{"compound": "RhBa2", "space_group": "P42/mnm", "system": "neutral Ba_{i} defect, 24-atom supercell", "method": "HISS", "DOS within ~0.4 eV of EF [states/eV per atom]": 0.640}
{"compound": "RhRu3Y2Si4", "space_group": "P-4m2", "system": "neutral Si_{i} defect, 30-atom supercell", "method": "r²SCAN", "largest displacement magnitude among host-lattice atoms [angstrom]": 0.507}
{"compound": "ordered Cd0.6Zn0.4S0.2Se0.8", "space_group": "Cm", "system": "neutral V_{Se} defect (next to 3 Cd and 1 Zn), 30-atom supercell, elemental reference states", "method": "r²SCAN", "formation energy E_f [eV]": 2.71}
{"compound": "Al5AuIrLa", "space_group": "Imm2", "system": "(010) facet, 11.0 Å thick film", "method": "r²SCAN", "⟨dNN⟩ [angstrom]": 2.579, "distance between the top and bottom atomic planes of the slab [angstrom]": 9.878, "shortest interatomic distance d_min [angstrom]": 2.359}
{"compound": "RuY3O7", "space_group": "C2221", "method": "GGA-PBEsol", "remark": "not the ground state", "maximum spin magnetic moment on a single atom [μB]": 1.642}
{"compound": "Co3Y2Ge", "space_group": "R-3m", "system": "neutral V_{Y} defect, 24-atom supercell", "method": "r²SCAN", "remark": "doubtful: the cells may be in different spin or electronic states, so their differences needn't come from the stated change", "DOS within ~0.4 eV of EF [states/eV per atom]": 0.727}
{"compound": "Nb2Hf3C3N2", "system": "(110)-cut slab, ≈9-Å-thick layer, indices in the ordered crystal's lattice basis", "method": "HSE06", "calculated energy gap [eV]": 0.00}
{"compound": "Cu4ZrMg3", "space_group": "R-3m", "system": "(10-10) facet, 5.1 Å thick film", "method": "r²SCAN", "remark": "doubtful: the cells may differ in a second way, such as a distortion that only some of them made, so their differences needn't come from the stated change", "work function φ [eV]": 3.58}
{"compound": "Ni3Pt4Co2", "space_group": "C2/m", "system": "(001) facet, 12.8 Å thick film", "method": "HSE06", "calculated energy gap [eV]": 0.00}
{"compound": "TaTiO4", "space_group": "P2/c", "system": "(001) facet, 5.0 Å thick film", "method": "r²SCAN+SOC", "valence band maximum below the vacuum level [eV]": 4.24}
{"compound": "ordered Mo1.5W0.5O3", "space_group": "R3", "method": "r²SCAN", "cell volume per atom [Å3/atom]": 10.5}
{"compound": "Au2BaSiSe4", "space_group": "I222", "system": "neutral Si_{Au} defect, 32-atom supercell", "method": "r²SCAN", "largest displacement magnitude among host-lattice atoms [angstrom]": 0.801}
{"compound": "tetragonal lead titanate", "space_group": "P4mm", "method": "RS-DDH", "calculated max. energy gap near EF [eV]": 3.191, "calculated ε(lowest unoccupied) − ε(highest occupied) [eV]": 3.191}
{"compound": "CuV5", "space_group": "Cmmm", "system": "(010) facet, 6.0 Å thick film", "method": "r²SCAN", "γ_surf [J/m²]": 3.19}
{"compound": "ordered In0.5Ga0.5P0.5Sb0.5", "space_group": "I212121", "system": "neutral P_{Ga} defect, 32-atom supercell, elemental reference states", "method": "r²SCAN+D3(BJ)+SOC", "remark": "doubtful: it includes the strain energy of another functional's geometry", "formation energy E_f [eV]": 2.34}
{"compound": "Ti3V3C5N", "space_group": "P4/mmm", "method": "r²SCAN", "remark": "doubtful: the cells may be in different spin or electronic states, so their differences needn't come from the stated change", "cell length a [angstrom]": 2.993, "length of lattice vector c [angstrom]": 12.63}
{"compound": "ordered LaGa0.8Al0.2", "space_group": "P4/mmm", "system": "(101) facet, 7.3 Å thick film", "method": "r²SCAN+SOC", "work function φ [eV]": 3.29}
{"compound": "Cu4Te2S", "space_group": "P21/m", "system": "neutral N_{i} defect, 28-atom supercell", "method": "r²SCAN", "DOS within ~0.4 eV of EF [states/eV per atom]": 0.472}
{"compound": "InNbO4", "space_group": "P2/c", "method": "B3PW91", "calculated max. energy gap near EF [eV]": 5.094, "calculated ε(lowest unoccupied) − ε(highest occupied) [eV]": 5.094}
{"compound": "Ca2Pd2Cu", "space_group": "Immm", "system": "neutral Ca vacancy, 30-atom cell", "method": "GGA-PBEsol", "DOS within ~0.4 eV of EF [states/eV per atom]": 0.367}
{"compound": "thortveitite (Sc2Si2O7)", "space_group": "C2/m", "system": "Li substituting for Si, 1 in 6", "method": "r²SCAN", "calculated max. energy gap near EF [eV]": 3.444, "calculated ε(lowest unoccupied) − ε(highest occupied) [eV]": 0.895}
{"compound": "Zn4Hg3Te7", "space_group": "Cm", "system": "Ga_{Zn} defect (site 3 of 4), 12.5% Ga substitution", "method": "HSE06", "calculated max. energy gap near EF [eV]": 0.672, "calculated ε(lowest unoccupied) − ε(highest occupied) [eV]": 0.000}
{"compound": "VCoO4", "space_group": "Cmcm", "system": "(100) facet, 8.1 Å thick film", "method": "HSE06", "calculated energy gap [eV]": 1.61}
{"compound": "Ba2H3Br", "space_group": "P-3m1", "system": "O_{H} defect (12-fold site), 3.7% O substitution", "method": "r²SCAN", "remark": "doubtful", "net magnetic moment of the simulation cell (spin only) [μB]": 0.500, "maximum spin magnetic moment on a single atom [μB]": 0.058}